DFT results

## α-cristobalite SiO₂(101) with 4.9 F per nm², further modified by adding HF (0.6 per nm²), recoil ejection of OH from the surface, 8.219 eV center-of-mass recoil of OH along the outward normal, with its O atom 0.61 Å below the highest atom and 1 O-Si bond to the substrate, cell area 1.63 nm², T = 0 K, one trajectory
r2SCAN molecular dynamics results
rise of the OH (at 5.74 fs): 0.54 Å
rise of the OH (at 12.31 fs): 1.05 Å
rise of the OH (at 20.28 fs): 1.54 Å
rise of the OH (at 31.49 fs): 2.03 Å
rise of the OH (at 47.81 fs): 2.51 Å
rise of the OH (at 70.31 fs): 3.01 Å

## rearranged form of hydroxylated hexagonal La2O3(0001), with OH, recoil ejection of OH from the surface, OH launched as a whole with 6.239 eV along the outward normal, its O having 2 bonds to surface La and lying 0.76 Å below the outermost atom, 1.20 nm² surface cell, T = 0 K, single trajectory
r2SCAN molecular dynamics results
rise of the OH (at 54.62 fs): 3.51 Å
rise of the OH (at 65.12 fs): 4.01 Å